Simulation summary

Ca2C in P4/mmm
functional: r²SCAN
electrons per atom (filled shells, C 2p): 3.5
band centre from the Fermi level (filled shells, C 2p): -4.44 eV

Ba2VS3F2 in Pnma
functional: r²SCAN
electrons per atom (filled shells, Ba 5p): 6.0
band centre from the valence band top (filled shells, Ba 5p): -12.13 eV
electrons per atom (filled shells, V 3d): 3.5
band centre from the valence band top (filled shells, V 3d): -2.37 eV
electrons per atom (filled shells, S 3p): 4.8
band centre from the valence band top (filled shells, S 3p): -2.47 eV

RbNdTe2 in R-3m
functional: r2SCAN+rVV10
electrons per atom (filled shells, Rb 4p): 6.0
band centre from the valence band top (filled shells, Rb 4p): -11.00 eV
electrons per atom (filled shells, Nd 5d): 1.8
electrons per atom (filled shells, Te 5s): 1.7
band centre from the valence band top (filled shells, Te 5s): -9.86 eV
electrons per atom (filled shells, Te 5p): 4.8

TiAu$_3$Zn in C2/m, monoclinic
functional: r²SCAN
electrons per atom (filled shells, Ti 3d): 2.9
band centre from the Fermi level (filled shells, Ti 3d): -1.86 eV
electrons per atom (filled shells, Au 5d): 9.7
band centre from the Fermi level (filled shells, Au 5d): -5.05 eV
electrons per atom (filled shells, Zn 3d): 10
band centre from the Fermi level (filled shells, Zn 3d): -7.78 eV

Nb$_5$GaB$_2$ in I4/mcm, tetragonal
functional: r²SCAN
electrons per atom (filled shells, B 2p): 2.5
band centre from the Fermi level (filled shells, B 2p): -3.08 eV

Y$_2$FeAu in P4/mmm, tetragonal
functional: r²SCAN
electrons per atom (filled shells, Y 4d): 2.3
band centre from the Fermi level (filled shells, Y 4d): -1.93 eV
electrons per atom (filled shells, Fe 3d): 6.7
band centre from the Fermi level (filled shells, Fe 3d): -2.16 eV
electrons per atom (filled shells, Au 5d): 9.6
band centre from the Fermi level (filled shells, Au 5d): -5.09 eV

K$_3$Y$_3$RhO$_8$ in R$\bar{3}$m, rhombohedral
functional: r²SCAN
electrons per atom (filled shells, O 2p): 5.0
band centre from the valence band top (filled shells, O 2p): -2.61 eV

TaPdAu in Imm2, orthorhombic
functional: r²SCAN
electrons per atom (filled shells, Ta 5d): 4.0
band centre from the Fermi level (filled shells, Ta 5d): -2.83 eV
electrons per atom (filled shells, Pd 4d): 9.2
band centre from the Fermi level (filled shells, Pd 4d): -3.64 eV
electrons per atom (filled shells, Au 5d): 9.5
band centre from the Fermi level (filled shells, Au 5d): -5.60 eV

Ba$_2$AuZn$_4$Ge$_3$ in P$\bar{4}$m2, tetragonal
functional: r²SCAN
electrons per atom (filled shells, Ba 5p): 6.0
band centre from the Fermi level (filled shells, Ba 5p): -13.68 eV
electrons per atom (filled shells, Au 5d): 9.8
band centre from the Fermi level (filled shells, Au 5d): -4.92 eV
electrons per atom (filled shells, Zn 3d): 10
band centre from the Fermi level (filled shells, Zn 3d): -7.59 eV

La2Ni3Ru in R-3m
functional: r²SCAN
electrons per atom (filled shells, La 5d): 2.5
band centre from the Fermi level (filled shells, La 5d): -2.64 eV
electrons per atom (filled shells, La 4f): 0.3
band centre from the Fermi level (filled shells, La 4f): -1.72 eV
electrons per atom (filled shells, Ni 3d): 8.8
band centre from the Fermi level (filled shells, Ni 3d): -1.80 eV

SrFeHf2N4 in Cmcm
functional: r²SCAN
electrons per atom (filled shells, Fe 3d): 6.3
band centre from the Fermi level (filled shells, Fe 3d): -3.90 eV
electrons per atom (filled shells, Hf 5d): 2.2
band centre from the Fermi level (filled shells, Hf 5d): -4.51 eV
electrons per atom (filled shells, N 2p): 4.3
band centre from the Fermi level (filled shells, N 2p): -4.44 eV

Mn3Co4As in I4/mmm
functional: r²SCAN
electrons per atom (filled shells, Mn 3d): 5.7
band centre from the Fermi level (filled shells, Mn 3d): -2.19 eV
electrons per atom (filled shells, Co 3d): 7.9
band centre from the Fermi level (filled shells, Co 3d): -1.90 eV
electrons per atom (filled shells, As 4s): 1.6
band centre from the Fermi level (filled shells, As 4s): -12.64 eV